First-principles data

Cl_Ni substitution at the Σ3 (112)[1-10] STGB in CsCl-type NiAl, 1.24 solute atoms per nm² / DFT (PBEsol) (remark: not checked against measurements) / segregation energy relative to the equivalent site in bulk NiAl (negative if bound), most stable site -0.54 eV
a free-standing (011) film of 8 cation layers cut from monoclinic (P21/c) HfO2, with 3 NH3 taken up on each face per 37 Å² cell / r2SCAN+rVV10 (remark: not checked against measurements; sensitive to the arrangement of H) / average cation–NH$_{2}$ bond length for NH$_{2}$ coordinated to 2 cations on the higher-vacuum-level face 2.25 Å / mean QTAIM charge of NH$_{2}$ bonded to 2 cations at the surface with the higher vacuum energy level -0.63 e / mean d(cation–NH$_{3}$) for NH$_{3}$ bonded to 1 cation on the face with higher E$_{vac}$ 2.41 Å / avg. Bader charge of 1-fold cation-coordinated NH$_{3}$ on the slab face with higher E$_{vac}$ 0.04 e / mean d(M–O_3c) on the higher-E$_{vac}$ face 2.11 Å / average Bader charge of 3-fold cation-coordinated oxygen at the higher-vacuum-level surface -1.32 e
amorphous Ga-Zn oxide (Ga:Zn = 5:1), O atom (neighbours Ga at 1.86 Å (which has 5 O), Zn at 1.89 Å (3 O), Zn at 1.99 Å (4 O), Zn at 2.40 Å (4 O); 2.38 Å from the defect) at an O vacancy holding two H (charge +1; as two H on metals; the missing O was bonded to 2 Ga and 2 Zn; nearest metals Ga at 2.0 Å, Zn at 2.0 Å, Zn at 2.3 Å, Ga at 2.4 Å and Ga at 3.3 Å) / DFT (r2SCAN) (remark: a learned potential made the glass; this form is never the stable one in HSE06) / s-projected atomic spin population (PAW sphere) 0.005 electrons / atomic p spin population (PAW sphere) 0.167 electrons
atomic iodine on the Si-terminated (011) face of RhSi with the MnP structure (lattice axes b < a < c), 1.58 nm² cell / RPBE//rev-vdW-DF2 (remark: not checked against measurements) / average formation energy per adsorbate at a coverage of 0.6 nm⁻², relative to gas-phase I2 -0.91 eV / average formation energy per adsorbate at a coverage of 2.5 nm⁻², relative to gas-phase I2 -1.03 eV / average formation energy per adsorbate at a coverage of 3.8 nm⁻², relative to gas-phase I2 -1.04 eV / average formation energy per adsorbate at a coverage of 5.1 nm⁻², relative to gas-phase I2 -0.97 eV / average formation energy per adsorbate at a coverage of 6.3 nm⁻², relative to gas-phase I2 -0.84 eV / average formation energy per adsorbate at a coverage of 7.6 nm⁻², relative to gas-phase I2 -0.73 eV
gaseous [Cd(OtBu)2]2 / PBE0-D3(BJ) / dipole moment of the molecule, μ 0.13 D / orbital energy of the HOMO -6.81 eV / theoretical E$_{LUMO}$ − E$_{HOMO}$ 5.61 eV / ZPE 1314.4 kJ mol⁻¹ / standard-state entropy at 298 K 830 J/(mol K) / harmonic wavenumber of the strongest infrared band 1226 1/cm
gas-phase dipolar dissociation e⁻ + Ni(OH) → Ni⁺ + OH⁻ + e⁻ / B2GP-PLYP-D3(BJ)//ωB97X-D3(BJ) (remark: not checked against measurements; the double hybrid and the other functionals disagree; spin-contaminated; an electronic state is unsure) / minimum energy thermochemically required for the reaction at 0 K 8.46 eV
zinc-blende SiGe (space group F-43m), B on Ge's site next to a vacancy of Si, an ordered alloy, charge 0, spin 1/2, about Cs symmetry, nucleus: Ge with 4 Si at 2.40 to 2.41 Å, 3.95 Å from the atom with the most spin, mean of 2 alike / hybrid DFT (HSE06) (remark: the isotropic part lacks core polarization) / ⁷³Ge hyperfine principal value A$_{1}$ (ordered by increasing magnitude) -9.18 MHz / ⁷³Ge hyperfine principal value A$_{2}$ (ordered by magnitude) -9.57 MHz / largest-magnitude principal value of the ⁷³Ge hyperfine tensor -15.8 MHz
ditungsten carbide (space group P-31m), Ti impurity, rich limits set by the pure elements or spontaneous vacancies, ignoring other compounds / DFT (r2SCAN) (remark: not checked against measurements) / equilibrium activation energy for diffusion by the interstitial mechanism, relative to its most stable site (W-rich limit) 7.51 eV / equilibrium activation energy for diffusion by the interstitial mechanism, relative to its most stable site (C-rich limit) 7.55 eV
C$_{2}$H$_{4}$ adsorbate on a clean amorphous InGaZnO$_{4}$ substrate, coverage 0.86 per nm², intact / r2SCAN+rVV10 (remark: not checked against measurements; one small patch, and a learned potential made the glass; a bond of the surface opens) / adsorption energy, defined as E(adsorbate/surface) − E(surface) − E(free adsorbate) -1.36 eV
dissociative electron capture by gaseous Ta(O)H$_{2}$ to give Ta(O)H + H⁻ / CCSD(T)//ωB97X-D3(BJ) (remark: not checked against measurements; some of this molecule's thresholds have a large triples correction; a ground state's spin is unsure) / minimum energy thermochemically required for the reaction at 0 K 2.58 eV
gas-phase dissociative ionization e⁻ + Ir(hfac)(CO)2 → Ir(CO)2⁺ + hfac + 2 e⁻, hfac: hexafluoroacetylacetonato / r2SCAN-D4//ωB97X-D3(BJ) (remark: not checked against measurements; a ground state's spin is unsure) / minimum energy thermochemically required for the reaction at 0 K 13.37 eV
Si-terminated HfSi(210) (lattice constants b < c < a) with adsorbed SiClI$_{3}$ / rev-vdW-DF2 (remark: this method missed its lab check; an adsorbate has partly split; a pose with a barely broken bond is lower; some starts fell apart, so it may be short-lived) / energy of adsorption (negative = exothermic) -3.07 eV / formation energy (gas-phase reference states: HCl, SiH$_{4}$, HI, H$_{2}$) -5.83 eV
clean Ru(0001), Cl atom (bonded to Si, and to Ru of the surface; one of 3 alike) of intact adsorbed SiHCl3, coverage 0.99 per nm² / RPBE ΔSCF on r2SCAN+rVV10 geometries (remark: not checked against measurements; at best metastable, as a reacted form is lower) / Cl 2p3/2 CLS vs. Si-bonded Cl in gas-phase SiHCl$_{3}$ (WF of the adsorbate-free surface added) -1.00 eV
InN (space group P63mc), extrinsic stacking fault on (0001), repeated every 54 Å / TASK on r2SCAN geometries (remark: not checked against measurements) / theoretical bandgap of the fault-free crystal 0.597 eV
titanium monosilicide (space group Pnma), free-standing (010) slab, 0.91 nm thick,, 5 atomic layers / PBEsol on rescaled r2SCAN geometries (remark: not checked against measurements) / excess energy with respect to bulk at 0 K 0.437 eV atom⁻¹ / excess energy normalized by the nominal surface area at 0 K 2.18 J/m2
Au5/Rh(111), lowest flat-lying form / DFT (PBEsol) / shortest Au-Au bond length in the cluster 2.74 Å / shortest distance to a surface Rh atom 2.66 Å / total Bader charge of the cluster -0.54 e / Σm_Hirshfeld over the cluster atoms (spin only) 0.0 μ_B / adhesion energy of the cluster to the support, without cluster relaxation energy (positive = attractive) 8.95 eV
lanthanum-doped Al$_{0.75}$Sc$_{0.25}$N, rocksalt phase, doping level 2.08% of cation sites, stress-free, one quasi-random Al35Sc12LaN48 cell / r2SCAN+rVV10 (remark: this method missed its lab check) / total energy relative to the wurtzite structure 218.3 meV per formula unit
monolayer MoS$_{2}$ + 11.5 H/nm² adsorbed, reaction H(g) → H(surface), 1.40 nm² cell / r2SCAN+rVV10 (remark: not checked against measurements; a rebuilt layer, which a real surface needn't reach) / mean reaction energy between zero coverage and this coverage -1.48 eV
beta-silicon nitride, defect pair of a C-for-Si substitution and a P-for-Si substitution (CSi–PSi), charge -3, C1 symmetry, local vibrational mode: the highest of 5 found about its light atoms, mainly a stretch of N-P / RPBE at r2SCAN's lattice (remark: the defect has a further local mode, which wasn't calculated; further local modes may be missing) / harm. freq. 1373 1/cm
Cu at the Σ11 (113)[1-10] symmetric tilt grain boundary in fcc Ir, one solute atom per 0.86 nm² / DFT (r2SCAN) (remark: this method missed its lab check) / E$_{seg}$ at the most favorable segregation site, relative to a substitutional site in bulk Ir (negative if bound) -0.23 eV
4H-SiC (space group P63mc), Cu on C's site, 4H polytype, quasi-cubic (k) C site, charge +3, Cu relaxed off the site, no free-carrier scattering, averaged over directions / HSE06 (partly with r2SCAN force constants) + T-matrix and Boltzmann transport (remark: the same calculation in r2SCAN missed its lab check on dopants that give free carriers; the defect's scattering is probably a little low; may not be converged in the phonon mesh; from a small supercell, whose images affect the defect strongly) / concentration of defects at which the phonon thermal conductivity at room temperature falls by 10% 1.9e+18 per cm³ / concentration of defects at which the phonon thermal conductivity at room temperature falls by 50% 3.1e+19 per cm³
Cl adsorbed on clean Cu(100), coverage 7.9 nm⁻², 1.01 nm² cell / r2SCAN+rVV10 / initial-state mean Bader charge of the surface copper atoms that go on to bond 2 added Cl -0.02 e / post-modification mean Bader charge of surface Cu bound to 2 added Cl 0.26 e / mean d(Cu–Cu) of intact back bonds, pre-modification, surface Cu receiving 2 added Cl 2.499 Å / average length of the unbroken Cu–Cu back bonds after surface modification, for surface Cu atoms with 2 added Cl attached 2.520 Å
gaseous Si2H4, name: disilene / r2SCAN-D4//ωB97X-D3(BJ) (remark: this method's mean absolute error is over its lab check's limit) / vertical ionisation energy (VIE) 7.99 eV / AEA 1.37 eV
Sb_Al in Al$_{3}$Ta(110) (Al termination, depth 5.3 Å) / r2SCAN+rVV10 on rescaled rev-vdW-DF2 geometries (remark: the same calculation in rev-vdW-DF2 missed its lab check on pure metals) / substitution energy of Sb for Al (Sb referenced to gas-phase SbH$_{3}$ minus 3/2 H$_{2}$, Al to solid Al) 0.13 eV